* SnGeSeS [P21/m, monoclinic], (011) slab: r²SCAN+rVV10 surface energy γ 0.4 J/m²
* BaNi2Si2 [Cmcm, orthorhombic], (001) slab, alternative slab cut, spin polarization off: r²SCAN+rVV10 surface energy γ 1.2 J/m²
* inverse perovskite Ba3PbO [Pm-3m, cubic], (211) slab: DFT (r2SCAN) surface energy γ 0.6 J/m²
* BaCuSb [P63/mmc, hexagonal], (10-10) slab: DFT-PBE surface energy γ 0.5 J/m²